Calculations on CuMg2Sc in I4/mmm with r2SCAN yield a bulk modulus B0 of 57 GPa.
With r2SCAN+rVV10, we obtain for the (100) facet of potassium tetrafluoroaluminate in P21/m (atoms: as cut) an ionisation potential from a semi-local functional of 5.13 eV and a χ (semilocal DFT) of -2.87 eV.
Calculations on MgCu2SiSe3S in Pmn21 with r2SCAN+rVV10 yield an atomic volume of 20.8 Å³ per atom.
With r2SCAN, we obtain for BeZn4S5 in I-4m2 a r2SCAN electronic dielectric constant of 5.34.
With r2SCAN, we obtain for calcium pyrosulfate in P21/c a density ρ of 2.24 g/cm3, an energy relative to competing phases of -9 meV/atom and a cohesive energy per atom of 4.71 eV atom⁻¹.
Calculations on the (110) surface of RhSn2 in I4/mcm with r2SCAN (remark: on the first side of (110), nearest to Rh and Sn) yield a r2SCAN activation energy for dissociation of adsorbed H2O of 0.93 eV, a dissociative adsorption barrier of gas-phase H2O (r2SCAN) of 0.71 eV, an energy of dissociatively adsorbed H2O with adjacent fragments, using the r²SCAN functional of 0.02 eV and a r²SCAN transition state energy for dissociative chemisorption of H2O of 0.714 eV.
With r2SCAN+rVV10, we obtain for CrNiTe4 in P2/m an atomic volume of 24.6 Å³ per atom.
Calculations on AlGeSe in R-3m with G0W0@r2SCAN yield a one-shot GW band gap of 1.69 eV.